crystal; system; method; remark; d_min(Ru–Al) [angstrom]; largest bond length d(Ru–Al) [angstrom]; minimum Ru–Ru bond length [angstrom]; largest bond length d(Ru–Ru) [angstrom]; minimum Ru–C bond distance to the adsorbed species [angstrom]; largest Ru(surface)–C(adsorbate) bond distance [angstrom]
bare RuAl(110); "surface Ru atom (bonded to 6 Al and 4 Ru, and to 3 C of the adsorbate; 0.1 Å above the adsorbate-free surface's top heavy atom) beside reacted hexafluorobutadiene (split into 3 × F (on Al and Ru) and C4F3 (on Al and Ru)), coverage 1.00 per nm²"; r2SCAN+rVV10; other products may be lower; 2.50; 2.72; 2.95; 3.09; 2.12; 2.16